Calculated properties

1. Si(110) with an overlayer of SiO₂, added P atom (bonded to 2 O at 1.61 to 1.62 Å and 1 Si at 2.34 Å; 1.5 Å into the amorphous SiO2 from the interface) at a Si dangling bond (backed by two O and one Si) with P in place of the Si (charge 0; 1.5 Å into the amorphous SiO2 from the interface) in a stack: r2SCAN ΔSCF on HSE06 geometries (remark: atoms' shifts narrowly missed their lab check; one small model of the interface) P 2p3/2 BE (vs. Si VBM, calibrated to one measured peak) 131.12 eV